First-principles data

With TASK, we obtain for Si_C near the SiO$_2$/4H-SiC polar-face interfaces (model 3) (5.8 Å into 4H-SiC from interface 2 (C face, (000-1), 4H-SiC/SiO$_2$), site bonded to 4 Si) (remark: one site in one model; shallow levels aren't counted) a stable charge state in the p-type limit (E$_F$ at the top of the 4H-SiC valence band) of 1 e and a thermodynamically stable charge state with the Fermi level at the 4H-SiC CBM of 0.00 e.